Simulation summary

GGA-PBEsol run on tetragonal rutile vanadium dioxide, biaxially strained by -0.75% in the (110) plane finished: lowest zone-center optical phonon frequency (negative if imaginary) = -224.8 cm⁻¹